First-principles data

formula, case, method, remark, result
amorphous Ga-Zn mixed oxide with a molar Ga-to-Zn ratio of 5:1, "Ga atom (bonded to 4 O; 2.73 Å from the defect) at interstitial H (charge +1; as a hydroxyl; nearest metals Ga at 2.3 Å, Zn at 2.3 Å, Ga at 2.7 Å, Ga at 3.0 Å and Ga at 3.6 Å)", r2SCAN meta-GGA, "not checked against measurements; a learned potential made the glass; without the cell's charged background, about 0.2 eV higher per unit of positive charge; with the core hole its sign may differ", "Ga 1s binding energy shift in the initial-state approximation, relative to the Ga mean in the pristine film 0.02 eV; initial-state contribution to the Ga 1s binding energy shift, referenced to the same atom with no defect present -0.21 eV"
monoclinic Ga2O3, "complex formed by a substitutional C impurity at the O site and a substitutional C impurity at the O site, charge +1, at a 3-fold site of O, Ci symmetry, atom: one of the defect's two C, with 1 C and 2 Ga as neighbours", r2SCAN meta-GGA, -, Einstein frequency along the stiffest axis (all other atoms fixed) 1184 cm-1; Einstein wavenumber along the intermediate principal axis (all other atoms fixed) 596 cm-1; single-atom vibrational frequency in the softest direction with all other atoms frozen 404 cm-1
Cl substituting for Al at the coincidence interface of Al3Sc(111) with N-terminated wurtzite AlN(000-1), "one solute atom per 1.16 nm², matched at 4:13 surface cells, rotated by 13.9°, AlN strained by 3.2% and 3.2%", r2SCAN meta-GGA, "this method missed its lab check; an idealized interface, with no sites tried inside the AlN; the conductor would break within itself first; the fracture surfaces are metastable; includes a transfer of charge that parted faces wouldn't have", "change in Griffith work of interfacial separation per solute atom (Rice-Wang, negative if embrittling), solute on the AlN fracture surface -0.15 eV; shift in the work of separation per unit interface area due to segregation, for cleavage leaving the solute on AlN -0.02 J m-2"
"HfO2(-111) in its monoclinic phase, terminated by 2.3 terminal and 2.3 bridging OH per square nanometre, with OH then replaced by Br at a density of 3.1 per square nanometre", "recoil ejection of HfBr from the surface, one trajectory at a recoil energy of 23.82 eV, collective outward-normal kick to HfBr including bridging ligands, 5 Hf-O, 1 Hf-Br and 1 Br-Hf surface bonds, Hf 2.05 Å below the highest atom, 1.31 nm² cell, 0 K, departing species defined as the kicked atoms and any ligands hanging on them, excluding any that split off", r2SCAN molecular dynamics, -, departing fragment's kinetic energy normal to the surface at 127.3 fs 1.51 eV; departing fragment's kinetic energy normal to the surface at 182.8 fs 0.65 eV; departing fragment's kinetic energy normal to the surface at 238.3 fs 1.87 eV; departing fragment's kinetic energy normal to the surface at 284.8 fs 1.90 eV